| Formula | Space group | Method | Result |
|---|---|---|---|
| GaPt9Hf2 | P4/mmm, #123 | r2SCAN meta-GGA | unscreened plasma energy of free electrons 2.82 eV; least unscreened plasma energy over polarisations 2.60 eV; lowest plasmon 13.43 eV; sunlight absorbed by an opaque piece 44 %; daylight through a 10 nm film 13 %; width of hyperbolic range 0.00 eV |
| AlAg5 | P-62m, #189 | r2SCAN meta-GGA | unscreened plasma energy of free electrons 7.63 eV; least unscreened plasma energy over polarisations 7.13 eV; plasmonic quality −ε1/ε2 at 633 nm 2.9; sunlight absorbed by an opaque piece 18 %; daylight through a 10 nm film 36 %; width of hyperbolic range 0.00 eV |